## Sc3Sb2Se (Immm)
r2SCAN meta-GGA results
ΔH_f: -1.35 eV atom⁻¹

## Y2O2(SO4) (C2/c)
r2SCAN meta-GGA results
stiffness matrix element C46: -2.0 GPa